Calculated properties

1. rock-salt CsF (Fm$\bar{3}$m): r2SCAN calculated dE_g^dir/d ln V 1.18 eV, bulk modulus (K) 25.9 GPa [lab value: bulk modulus 23.5 GPa (NaCl structure, 298 K, adiabatic)]
2. TiBaN2 (P4/nmm, no. 129): r2SCAN calculated dE_g^dir/d ln V 0.94 eV, bulk modulus (K) 105 GPa